First-principles data

Crystal  Space group  System  Functional  Bulk elastic modulus [GPa]
Hf2NbC2N  No. 107  -  PBEsol  280
BaSrAuO2I  No. 12  -  PBEsol  45
B2 CoGa  Pm-3m  at 9 GPa  r2SCAN  243
ZrCoNiSi2  No. 119  -  PET-OMat-S (machine-learned potential)  167